DFT results

zinc-blende InP in F-43m, Be on In's site, charge -1, Td symmetry by HSE06 at r2SCAN's lattice => average Be–P bond length (4 bonds of the defect Be, 64-site supercell, single k-point) 2.274 Å